First-principles data

| crystal | space group | theory | remark | ΔEf [eV per atom] |
|---|---|---|---|---|
| cubic Ca3NbO4 | Pm-3m, no. 221 | PBEsol | - | -2.55 |
| InGa3N4 | Pm-3m | WC | doubtful: it includes the strain energy of another functional's geometry | 0.03 |